PuNi (Cmcm): calculated and measured properties

Density. Calculations give 12.82 g/cm³ with r²SCAN. Measurements give 12.9 g/cm³ (TlI type, X-ray).